DFT results

Crystal; Space group; Method; Result
monoclinic GaV2Te4; C2/m, monoclinic; r2SCAN+rVV10; "Bader volume averaged over Ga sites 18.5 Å3; Bader volume averaged over V sites 12.0 Å3; Bader volume averaged over Te sites 34.3 Å3"
cubic Cu6NiGeS8; F-43m, cubic; DFT (r2SCAN); "Bader volume averaged over Cu sites 12.9 Å3; Bader volume averaged over Ni sites 12.0 Å3; Bader volume averaged over Ge sites 13.0 Å3; Bader volume averaged over S sites 22.1 Å3"
triclinic BaIrO5; P-1, triclinic; DFT (r2SCAN); "Bader volume averaged over Ba sites 22.5 Å3; Bader volume averaged over Ir sites 9.7 Å3; Bader volume averaged over O sites 12.9 Å3"
rhombohedral Y3HfAl8; R3m, rhombohedral; DFT (r2SCAN); "Bader volume averaged over Y sites 16.6 Å3; Bader volume averaged over Hf sites 19.8 Å3; Bader volume averaged over Al sites 20.3 Å3"
monoclinic Al2GeBr8; C2/m, monoclinic; r2SCAN+rVV10; "Bader volume averaged over Al sites 5.3 Å3; Bader volume averaged over Ge sites 17.9 Å3; Bader volume averaged over Br sites 39.6 Å3"
orthorhombic MoCo2Ru; Pmm2, orthorhombic; DFT (r2SCAN); "Bader volume averaged over Mo sites 13.4 Å3; Bader volume averaged over Co sites 11.1 Å3; Bader volume averaged over Ru sites 14.6 Å3"
tetragonal Ba2Pt4AgSn3; P-4m2, tetragonal; DFT (r2SCAN); "Bader volume averaged over Ba sites 25.3 Å3; Bader volume averaged over Pt sites 26.5 Å3; Bader volume averaged over Ag sites 20.1 Å3; Bader volume averaged over Sn sites 21.0 Å3"
trigonal Ti3VGa2C2; P3m1, trigonal; DFT (r2SCAN); "Bader volume averaged over Ti sites 9.5 Å3; Bader volume averaged over V sites 9.9 Å3; Bader volume averaged over Ga sites 20.8 Å3; Bader volume averaged over C sites 12.4 Å3"
monoclinic V3O4F2; C2/m, monoclinic; r2SCAN+U; "Bader volume averaged over V sites 7.7 Å3; Bader volume averaged over O sites 12.5 Å3; Bader volume averaged over F sites 11.7 Å3"
rhombohedral Ag3SbTe3; R-3, rhombohedral; r2SCAN+rVV10; "Bader volume averaged over Ag sites 21.4 Å3; Bader volume averaged over Sb sites 24.7 Å3; Bader volume averaged over Te sites 33.7 Å3"
CeCdI6; P-31m; r2SCAN+rVV10; "Bader volume averaged over Ce sites 20.1 Å3; Bader volume averaged over Cd sites 18.5 Å3; Bader volume averaged over I sites 48.4 Å3"
tetragonal Ti3ReRh2; P4/mmm, tetragonal; DFT (r2SCAN); "Bader volume averaged over Ti sites 9.3 Å3; Bader volume averaged over Re sites 21.1 Å3; Bader volume averaged over Rh sites 20.0 Å3"
cubic Ag7Au; Fm-3m, cubic; DFT (r2SCAN); "Bader volume averaged over Ag sites 16.9 Å3; Bader volume averaged over Au sites 19.9 Å3"
cubic Zr6ZnGa; Pm-3, cubic; DFT (r2SCAN); "Bader volume averaged over Zr sites 19.5 Å3; Bader volume averaged over Zn sites 23.4 Å3; Bader volume averaged over Ga sites 25.3 Å3"
Sc3Au4Sn4; Immm; DFT (r2SCAN); "Bader volume averaged over Sc sites 13.3 Å3; Bader volume averaged over Au sites 24.9 Å3; Bader volume averaged over Sn sites 24.9 Å3"
orthorhombic NiTa4Te4; Pbam, orthorhombic; r2SCAN+rVV10; "Bader volume averaged over Ni sites 13.1 Å3; Bader volume averaged over Ta sites 15.5 Å3; Bader volume averaged over Te sites 39.0 Å3"